Computed values

1. gallium zinc oxide (amorphous, 2 Ga per 1 Zn), O atom (neighbours Ga at 1.91 Å (which has 4 O), Zn at 1.96 Å (4 O), Zn at 1.99 Å (4 O), Ga at 2.06 Å (4 O); 2.86 Å from the defect) at interstitial H (charge -1; as H on metal; nearest metals Ga at 1.6 Å, Zn at 2.1 Å, Ga at 2.3 Å, Ga at 2.9 Å and Ga at 3.1 Å): r2SCAN ΔSCF (remark: not checked against measurements; a learned potential made the glass; usually not the lowest form at this charge; includes a lasting rearrangement of the glass; without the cell's charged background, about 0.2 eV higher per unit of positive charge) O 1s binding energy relative to the average for oxygen in the defect-free film -0.08 eV
2. SiO2 on Si(001) (model 3), O atom (bonded to 2 Si at 1.62 to 1.64 Å with an angle of 144°; 4.1 Å from the defect's centre; 0.6 Å into the amorphous SiO2 from the interface) at a Si vacancy with added H (charge 0; spin moment 1 μB; 3.0 Å into the Si from the interface) in a stack: r2SCAN ΔSCF on HSE06 geometries (remark: atoms' shifts narrowly missed their lab check; one small model of the interface; the mean of any spin-split line; atoms move off their sites) XPS binding-energy shift of O 1s from the same atom's defect-free value 0.02 eV
3. amorphous Al2O3 on β-Ga2O3(-201), O atom (bonded to 3 Al at 1.78 to 1.93 Å; 2.3 Å from the defect's centre; 4.6 Å into the amorphous Al2O3 from the other interface) at an O vacancy (charge 0; 5.4 Å into the amorphous Al2O3 from the interface) in a stack: HSE06 ΔSCF (remark: atoms' shifts narrowly missed their lab check; one small model of the interface; the glass has partly ordered) XPS binding-energy shift of O 1s from the same atom's defect-free value -0.53 eV
4. a-HfO2 on a-Al2O3, O atom (bonded to 3 Al at 1.73 to 1.87 Å; 4.8 Å from the defect's centre; 4.2 Å into the amorphous Al2O3 from the interface) at an O vacancy (charge 0; 3.1 Å into the amorphous Al2O3 from the interface) in a stack: HSE06 ΔSCF (remark: atoms' shifts narrowly missed their lab check; one small model of the interface) EB − ⟨EB⟩ for O 1s (average taken inside the amorphous Al2O3 without the defect) 0.14 eV
5. non-crystalline In2O3, O atom (neighbours In at 2.06 Å (which has 5 O), In at 2.17 Å (6 O), In at 2.20 Å (4 O); 2.69 Å from the defect) at an O vacancy with one H 2.8 Å away (charge -1; as H on metal; the missing O was bonded to 4 In; the metals nearest to the vacant site are In at 1.8 Å, In at 2.1 Å, In at 2.1 Å, In at 2.6 Å and In at 3.7 Å): LAK ΔSCF on r2SCAN geometries (remark: not checked against measurements; a learned potential made the glass; it may ionize in a larger cell; metals trap two of the electrons, and in HSE06 such forms are almost never as stable as charge +1; without the cell's charged background, about 0.2 eV higher per unit of positive charge) O 1s binding energy relative to the average for oxygen in the defect-free film -0.51 eV
6. HfO2 film on the Si(001) substrate, O atom (bonded to 3 Hf at 2.10 to 2.20 Å; 2.5 Å from the defect's centre; 2.4 Å into the amorphous HfO2 from the interface) at a Si dangling bond (backed by three Si) with added OH (charge 0; 0.5 Å into the amorphous HfO2 from the interface) in a stack: HSE06 ΔSCF (remark: atoms' shifts narrowly missed their lab check; one small model of the interface) EB − ⟨EB⟩ for O 1s (average taken inside the amorphous HfO2 without the defect) 0.24 eV
7. a-InGaZnO (In:Ga:Zn = 2:1:3), O atom (neighbours In at 2.15 Å (which has 6 O), In at 2.15 Å (6 O), In at 2.18 Å (5 O), In at 2.19 Å (5 O); 2.98 Å from the defect) at an O vacancy holding one H (charge +1; as H on metal; the missing O was bonded to 2 In and 2 Zn; nearest metals Zn at 2.0 Å, In at 2.3 Å, In at 2.3 Å, Zn at 3.0 Å and Zn at 3.1 Å): HSE06 ΔSCF on r2SCAN geometries (remark: not checked against measurements; a learned potential made the glass; without the cell's charged background, about 0.2 eV higher per unit of positive charge) O 1s binding energy relative to the average for oxygen in the defect-free film 0.44 eV
8. a-InGaZnO (In:Ga:Zn = 2:1:1), random atom, free of defects: HSE06 ΔSCF on r2SCAN geometries (remark: not checked against measurements; a learned potential made the glass) O 1s core-level shift (CLS) averaged over the 5 sites with 1 In, 1 Ga and 1 Zn as bonded neighbours, referenced to the mean O binding energy in the defect-free film -0.10 eV, mean Zn 2p binding energy of 16 sites minus that of all Zn atoms in the defect-free film -0.16 eV, Zn 2p binding energy minus its mean over Zn atoms in the defect-free film, lowest of 16 sites -0.57 eV, maximum ΔEB(Zn 2p) over 16 sites, referenced to the mean for Zn in the defect-free film 0.47 eV, Zn 2p ΔBE spread (1σ over 16 sites) 0.29 eV
9. a-Al2O3 on a-InGaZnO4, O atom (bonded to 1 H at 0.98 Å, 1 Ga at 1.92 Å and 2 In at 2.23 to 2.47 Å; bonded to the added H; 5.8 Å into the amorphous InGaZnO4 from the interface) at C on O's site with added H (charge +7; 4.6 Å into the amorphous InGaZnO4 from the interface) in a stack: r2SCAN ΔSCF on HSE06 geometries (remark: atoms' shifts narrowly missed their lab check; one small model of the interface; includes a wider rearrangement of the stack; an unsure alignment; atoms move off their sites) XPS binding-energy shift of O 1s from the same atom's defect-free value 2.83 eV
10. a-Al2O3 on a-InGaZn4O7, O atom (bonded to 3 Al at 1.82 to 1.88 Å and 1 Zn at 2.23 Å; 4.6 Å from the defect's centre; 0.2 Å into the amorphous Al2O3 from the interface) at an O vacancy (charge +2; 2.2 Å into the amorphous InGaZn4O7 from the interface) in a stack: r2SCAN ΔSCF on HSE06 geometries (remark: atoms' shifts narrowly missed their lab check; one small model of the interface) XPS binding-energy shift of O 1s from the same atom's defect-free value 0.78 eV
11. amorphous In-Zn oxide (In:Zn = 1:3), O atom (of a hydroxyl; neighbours Zn at 1.92 Å (which has 4 O), Zn at 2.13 Å (4 O); H at 0.967 Å; 0.97 Å from the defect) at interstitial H (charge -1; as a hydroxyl; nearest metals Zn at 2.5 Å, Zn at 2.6 Å, Zn at 2.7 Å, Zn at 2.7 Å and In at 2.9 Å): LAK ΔSCF on r2SCAN geometries (remark: a learned potential made the glass; it may ionize in a larger cell; metals trap two of the electrons, and in HSE06 such forms are almost never as stable as charge +1; includes a lasting rearrangement of the glass; without the cell's charged background, about 0.2 eV higher per unit of positive charge) O 1s binding energy relative to the average for oxygen in the defect-free film 0.67 eV
12. gallium zinc oxide (amorphous, 1 Ga per 2 Zn), O atom (neighbours Ga at 1.83 Å (which has 4 O), Zn at 1.92 Å (3 O), Zn at 2.03 Å (4 O); 2.67 Å from the defect) at an O vacancy holding one H (charge -1; as H on metal; the missing O was bonded to 1 Ga and 3 Zn; nearest metals Zn at 1.3 Å, Ga at 1.7 Å, Zn at 2.0 Å, Zn at 2.1 Å and Zn at 3.2 Å): HSE06 ΔSCF on r2SCAN geometries (remark: not checked against measurements; a learned potential made the glass; it may ionize in a larger cell; metals trap two of the electrons, and in HSE06 such forms are almost never as stable as charge +1; without the cell's charged background, about 0.2 eV higher per unit of positive charge) O 1s binding energy relative to the average for oxygen in the defect-free film -0.96 eV
13. amorphous In-Ga oxide (In:Ga = 2:1), O atom (neighbours In at 2.03 Å (which has 5 O), Ga at 2.08 Å (5 O), In at 2.26 Å (6 O), In at 2.33 Å (6 O); 2.65 Å from the defect) at an O vacancy holding one H (charge -1; as H on metal; the missing O was bonded to 2 In and 1 Ga; nearest metals Ga at 1.8 Å, In at 2.0 Å, In at 2.4 Å, In at 3.4 Å and In at 3.5 Å): r2SCAN ΔSCF (remark: not checked against measurements; a learned potential made the glass; it may ionize in a larger cell; metals trap two of the electrons, and in HSE06 such forms are almost never as stable as charge +1; includes a lasting rearrangement of the glass; without the cell's charged background, about 0.2 eV higher per unit of positive charge) O 1s binding energy relative to the average for oxygen in the defect-free film -0.21 eV
14. monoclinic HfO2(001) sandwiched between Ti3AlC(001) electrodes, O atom (bonded to 1 Si at 1.67 Å and 2 Hf at 2.13 to 2.24 Å; bonded to the added Si; 4.4 Å into the monoclinic HfO2(001) from the electrode's outer plane) at Si on Hf's site (2.9 Å into the monoclinic HfO2(001) from the electrode's outer plane) in a stack: r2SCAN ΔSCF (remark: atoms' shifts narrowly missed their lab check; one small model of the interface; the stack's own moments are left out) XPS binding-energy shift of O 1s from the same atom's defect-free value 1.18 eV
15. amorphous In-Ga-Zn oxide (In:Ga:Zn = 2:3:1), O atom (neighbours Ga at 1.82 Å (which has 4 O), In at 2.13 Å (5 O), In at 2.15 Å (6 O); 3.06 Å from the defect) at interstitial H (charge -1; as H on metal; nearest metals In at 1.9 Å, In at 2.0 Å, Ga at 2.7 Å, In at 3.1 Å and Zn at 3.2 Å): HSE06 ΔSCF on r2SCAN geometries (remark: not checked against measurements; a learned potential made the glass; usually not the lowest form at this charge; includes a lasting rearrangement of the glass; without the cell's charged background, about 0.2 eV higher per unit of positive charge) O 1s binding energy relative to the average for oxygen in the defect-free film -0.28 eV
16. hydroxylated monoclinic ZrO2(-111), with 4.5 bridging OH per nm², O atom (in C9H17N2O3Zr; bonded to H and O; accepting an H bond from O, donating an H bond to O) of the adsorbed product of the step O-Zr(C5H5)(NMe2)2* + O3 → O-Zr(C5H5)(NMe2)(NMeCH2-OOOH)* (earlier: ZrCp(NMe2)3 binds at O-H and loses NMe2 as HNMe2), coverage 0.75 per nm²: PBEsol ΔSCF on r2SCAN+rVV10 geometries (remark: not checked against measurements; the product may have lower forms; less sure, as electrons probably drifted into a level that the hole pulls down) O 1s core-level shift (CLS) from O bonded to O in the free O3 molecule -3.41 eV
17. fluorinated (-111) surface of monoclinic HfO2 with 18.3 F atoms per nm², O atom (bonded to C, and to Hf of the surface) of intact adsorbed CoCp(CO)2, coverage = 0.76/nm2: HSE06 ΔSCF on r2SCAN+rVV10 geometries (remark: not checked against measurements; the surface is metastable, as it has a lower form; a bond of the surface opens) core-level O 1s binding-energy shift (relative to O bonded to C in gaseous CoCp(CO)2) 0.51 eV
18. p(2×2) asymmetric-dimer phase of clean Si0.5Ge0.5(100), O atom (bonded to H and C) of intact adsorbed HCOOH, coverage = 0.82/nm2: HSE06 ΔSCF on r2SCAN+rVV10 geometries (remark: not checked against measurements; one random arrangement of the alloy; less sure, as electrons probably drifted into a level that the hole pulls down) O 1s CLS vs. gaseous HCOOH (O site bonded to H and C) -1.79 eV
19. indium zinc oxide (amorphous, 1 In per 1 Zn), O atom (neighbours Zn at 1.96 Å (which has 4 O), In at 2.11 Å (5 O), In at 2.17 Å (4 O), In at 2.37 Å (6 O); 2.52 Å from the defect) at an O vacancy (charge +2; the missing O was bonded to 4 In; nearest metals In at 2.2 Å, In at 2.3 Å, In at 2.4 Å, In at 2.8 Å and Zn at 3.2 Å): HSE06 ΔSCF on r2SCAN geometries (remark: not checked against measurements; a learned potential made the glass; without the cell's charged background, about 0.2 eV higher per unit of positive charge) O 1s binding energy relative to the average for oxygen in the defect-free film 1.03 eV
20. HfO2-on-SiO2 dielectric stack on the (110) surface of silicon, O atom (bonded to 2 Si at 1.68 to 1.75 Å and 1 Hf at 2.20 Å; 4.4 Å from the defect's centre; 1.9 Å into the amorphous SiO2 from the SiO2/HfO2 interface nearest the channel's upper face) at an O vacancy (charge +2; 0.6 Å into the amorphous SiO2 from the SiO2/HfO2 interface nearest the channel's upper face) in a stack: HSE06 ΔSCF (remark: atoms' shifts narrowly missed their lab check; one small model of the interface; includes a wider rearrangement of the stack) XPS binding-energy shift of O 1s from the same atom's defect-free value 2.86 eV
21. amorphous In-Ga-Zn oxide (In:Ga:Zn = 1:1:2), O atom (neighbours Ga at 1.86 Å (which has 4 O), In at 2.07 Å (6 O), In at 2.09 Å (5 O)), defect-free, quenched sample 8: HSE06 ΔSCF on r2SCAN geometries (remark: not checked against measurements; a learned potential made the glass) O 1s binding energy relative to the average for oxygen in the defect-free film 0.24 eV
22. gaseous carbonyl sulfide (COS), O atom (bonded to C), single molecule in vacuum: all-electron r2SCAN ΔSCF on r2SCAN+rVV10 geometries O 1s binding energy shift relative to O bonded to 2 H in gas-phase H2O 0.52 eV
23. amorphous In-Ga-Zn oxide (In:Ga:Zn = 1:4:1), O atom (neighbours Ga at 1.88 Å (which has 4 O), Ga at 1.93 Å (4 O), In at 2.31 Å (6 O); 2.22 Å from the defect) at an O vacancy (charge +2; the missing O was bonded to 1 Ga and 2 Zn; nearest metals Ga at 2.2 Å, Zn at 2.4 Å, Zn at 2.6 Å, Ga at 3.2 Å and Ga at 3.5 Å): LAK ΔSCF on r2SCAN geometries (remark: not checked against measurements; a learned potential made the glass; includes a lasting rearrangement of the glass; without the cell's charged background, about 0.2 eV higher per unit of positive charge) O 1s binding energy relative to the average for oxygen in the defect-free film 0.05 eV
24. a-InGaZnO4 cooled at a rate of 3 × 10¹² K/s, random atom, free of defects: LAK ΔSCF on r2SCAN geometries (remark: not checked against measurements; a learned potential made the glass) mean O 1s binding energy of 64 sites minus that of all O atoms in the defect-free film 0.01 eV, O 1s binding energy minus its mean over O atoms in the defect-free film, lowest of 64 sites -0.85 eV, maximum ΔEB(O 1s) over 64 sites, referenced to the mean for O in the defect-free film 0.99 eV, O 1s ΔBE spread (1σ over 64 sites) 0.43 eV, relative O 1s binding energy (O mean in the defect-free film set to zero), mean across the 8 sites with 2 Ga + 1 Zn coordination 0.27 eV